DFT results

Task: estimate the r2SCAN result for an isolated sheet of molybdenum diselenide.
Answer: valence band maximum below the vacuum level 5.49 eV

Task: estimate the optB86b-vdW result for an isolated sheet of indium monotelluride (bilayer, 180° twist, Te on top of Te).
Answer: valence band maximum below the vacuum level 5.35 eV